Calculated properties

According to r²SCAN+rVV10, Rb4Tl4CaO5 (rubidium thallium calcium oxide) (#12) has a density of 6.49 g/cm³, an energy above competing phases of 141 meV/atom and a cohesive energy of 3.37 eV/atom.